Crystal & Space group & Method & Mean Ca Bader volume [Å^3] & Mean Cu Bader volume [Å^3] & Mean N Bader volume [Å^3] \\
\hline
Ca$_6$CuN & C2/m & r2SCAN+rVV10 & 27.5 & 56.3 & 22.6 \\